First-principles data

Mo5NbTa2 (#139), Sc incorporated on the Nb sublattice, 1 out of 4
functional: SevenNet-0 (machine-learned potential)
substitutional energy: 0.2 eV